Simulation summary

We ran PET-OMAD-S (machine-learned potential) on Sn<sub>2</sub>Hf<sub>6</sub>Ge (space group P-62m, No. 189) and found that its single-crystal elastic constant C44 is 76.52 GPa, its Hill-averaged Poisson ratio is 0.300, its longitudinal wave speed c<sub>L</sub> in a polycrystal is 3.916 km/s, its transverse elastic wave velocity in the polycrystal is 2.093 km/s and its θ<sub>D</sub> from the mean sound velocity is 253.4 K. We ran HISS on In<sub>2</sub>RhLa(001) surface (space group Cmcm, No. 63) (thickness t = 15.8 Å) and found that its DOS near E<sub>F</sub> (about ±0.2 eV) is 0.414 states/eV per atom.